formula; symmetry; theory; result
K2PdU3O12; R-3m, No. 166; r2SCAN; formation energy -2.6 eV atom⁻¹
pentahydrite (MgSO4·5H2O); -; r2SCAN with spin–orbit coupling; "magnitude of the valence-band spin splitting 0.00 meV; linear-in-k valence-band spin-splitting parameter 0.00 eV Å; spin splitting of the conduction band 0.00 meV; conduction-band spin-splitting coefficient α 0.00 eV Å"
C7H14CdN2O11P2; P-1, No. 2; r2SCAN+rVV10; "nearest-neighbour bond length d(H–O) 0.97 angstrom; nearest-neighbour bond length d(N–H) 1.03 angstrom; nearest-neighbour bond length d(H–C) 1.08 angstrom; nearest-neighbour bond length d(C–O) 1.26 angstrom; nearest-neighbour bond length d(N–C) 1.33 angstrom; NN C–C separation 1.37 angstrom"
SrNiIn3; I4mm, No. 107; r2SCAN; "optical reflectivity R at 450 nm 58 %; optical reflectivity R at 550 nm 48 %; optical reflectivity R at 633 nm 57 %; optical reflectivity R at 650 nm 60 %"
Tb4MgIr; F-43m, No. 216; r2SCAN; "average QTAIM atomic volume of Tb 25.0 Å3; average QTAIM atomic volume of Mg 26.5 Å3; average QTAIM atomic volume of Ir 33.8 Å3"
LaY2Cu2Ga2; R-3m, No. 166; r2SCAN; "La-5d N(EF) per eV per La atom 0.30; La-4f N(EF) per eV per La atom 0.066; Y-4d N(EF) per eV per Y atom 0.67; Cu-3d N(EF) per eV per Cu atom 0.070; Ga-4s N(EF) per eV per Ga atom 0.023; Ga-4p N(EF) per eV per Ga atom 0.30"
Ca4SiP; P4/mmm, No. 123; r2SCAN; bulk modulus 44 GPa
Rb2Co3Se4; Fmmm, No. 69; r2SCAN+rVV10; "hull distance 67 meV atom⁻¹; cohesive energy 3.70 eV atom⁻¹; crystal density 5.17 g/cc"